DFT results

rev-vdW-DF2 predicts that the band of the antisymmetric Ge-H stretch of GeH3 bonded to Ge (2 modes per cell) at the reacting site before the step GeH3* → GeH* + H2(g) (at the two atoms of one dimer (Ge-GeH3 and Ge-H)) on (001) face of silicon (2×1 structure, rest of the surface covered with H) (2.4 nm² supercell) (remark: not checked against measurements) has an infrared intensity (per cell, field normal to the surface) of 8.9 km/mol. r2SCAN+rVV10 predicts that the band of the bend of OH bonded to two Al (the 2nd highest in wavenumber of 3 such; 2 modes per cell) at the reacting site before the step O-H* + O-HfCl3* → (O)2HfCl2* + HCl (earlier: HfCl4 binds at O-H and loses Cl as HCl) on hydroxylated α-Al2O3(0001) slab bearing 15.3 bridging OH per square nanometer of surface (1.4 nm² supercell) (remark: not checked against measurements) has an infrared intensity (per cell, field normal to the surface) of 68 km/mol. DFT-PBEsol predicts that the band of the antisymmetric Si-Cl stretch of Cl bonded to Si (mixed with the skeletal bend at Si bonded to C, two Cl and O; one mode per cell) at the reacting site after the step O-H* + Si(nPr)Cl3 → O-Si(nPr)Cl2* + HCl on (101) surface of α-cristobalite SiO2 with 4.9 Q³ silanols/nm² (1.6 nm² supercell) (remark: not checked against measurements; the product may have lower forms; rough, from few k-points) has an infrared intensity (per cell, summed over both in-plane directions) of 220 km/mol. DFT-PBEsol predicts that the band of the antisymmetric N-H stretch of NH2 bonded to Hf and Si (mixed with the N-H stretch of weakly hydrogen-bonded NH bonded to two Si; one mode per cell) at the reacting site after the step N-H* + Hf(NEtMe)4 → N-Hf(NEtMe)3* + HNEtMe on (0001)-oriented β-Si3N4 with 6.0 NH2 and 6.0 NH surface species per nm² (1.5 nm² supercell) (remark: not checked against measurements; the product may have lower forms; rough, from few k-points) has an infrared intensity (per cell, summed over both in-plane directions) of 60 km/mol. DFT-PBEsol predicts that the band of the antisymmetric Ga-N stretch of NH bonded to three Ga (mixed with the skeletal bend at NH bonded to three Ga; 2 modes per cell) at the reacting site after the step H2O(g) → OH* + H* (at two bonded surface atoms (bare Ga and bare N)) on clean GaN(10-10) (1.3 nm² supercell) (remark: not checked against measurements; the product may have lower forms; less sure, as it couples to atoms that were held; rough, from few k-points) has an infrared intensity (per cell, summed over both in-plane directions) of 580 km/mol. DFT-PBEsol predicts that the band of the O-H stretch of hydrogen-bonded OH bonded to two Hf (2 modes per cell) at the reacting site before the step O-H* + Hf(OMe)4 → O-Hf(OMe)3* + MeOH on OH-covered monoclinic HfO2(-111) (2.3 terminal OH nm⁻², 2.3 bridging OH nm⁻²) (1.3 nm² supercell) (remark: not checked against measurements) has an infrared intensity (per cell, field normal to the surface) of 92 km/mol. r2SCAN+rVV10 gives the band of the rock of CH3 bonded to C (mixed with the rock of CH3 bonded to N; the highest in wavenumber of 4 such; 3 modes per cell) at the reacting site after the step Ge-H* + Hf(NEtMe)4 → Ge-Hf(NEtMe)3* + HNEtMe on Ge(100)-(2×1) with the dangling bond of each dimer atom saturated by H (1.3 nm² supercell) (remark: not checked against measurements; this method's intensities are noisy on Si and Ge, and weak ones by twofold or more; the product may have lower forms) an infrared intensity (per cell, field normal to the surface) of 4.0 km/mol. r2SCAN+rVV10 predicts that the band of the Si-Ge stretch of GeH3 bonded to Si (mixed with the motion of the slab's own bonds; 2 modes per cell) at the reacting site after the step Ge2H6(g) → GeH3* + GeH3* (at the two atoms of one dimer (bare Si and bare Si)) on otherwise H-covered Si0.25Ge0.75(001)-2×1 (2.5 nm² cell) (remark: not checked against measurements; this method's intensities are noisy on Si and Ge, and weak ones by twofold or more; the product may have lower forms) has an infrared intensity (per cell, field normal to the surface) of 0.0 km/mol. DFT-PBEsol gives the band of the O-H stretch of OH bonded to three Zn (one mode per cell) at the reacting site after the step O-H* + MoO2Cl2 → O-MoO2Cl* + HCl on hydroxylated wurtzite ZnO(0001) (5.6 bridging OH/nm²) (1.1 nm² supercell) (remark: not checked against measurements; the slab has an unscreened polarization field; the product may have lower forms) an infrared intensity (per cell, field normal to the surface) of 11 km/mol. rev-vdW-DF2 predicts that the band of the scissor of NH2 bonded to Al (mixed with the scissor of NH2 bonded to Al and Mo; 5 modes per cell) at the reacting site after the step N-H* + MoO2Cl2 → N-MoO2Cl* + HCl on AlN(10-10) fully covered with Al–NH2 and N–H groups (one adsorbate per top-layer Al or N) (0.9 nm² supercell) (remark: not checked against measurements; the product may have lower forms) has an infrared intensity (per cell, field normal to the surface) of 46 km/mol. DFT-PBEsol predicts that the band of the Ge-H stretch of GeH bonded to Ge and two Si (mixed with the Ge-H stretch of GeH bonded to two Ge and Si; 2 modes per cell) on Si0.5Ge0.5(100), with OH on each dimer's Si and H on its Ge, on alternate sides of the row (1.2 nm² supercell) (remark: not checked against measurements; one random arrangement of the alloy; rough, from few k-points) has an infrared intensity (per cell, summed over both in-plane directions) of 72 km/mol. DFT-PBEsol predicts that the band of the bend of NH bonded to C and two Cu (the highest in wavenumber of 4 such; one mode per cell) at the reacting site after the step aniline → NHPh* + H* (aniline dissociates at a bond to H) on clean (111) surface of copper (0.9 nm² supercell) (remark: not checked against measurements; the product may have lower forms) has an infrared intensity (per cell, field normal to the surface) of 5.7 km/mol.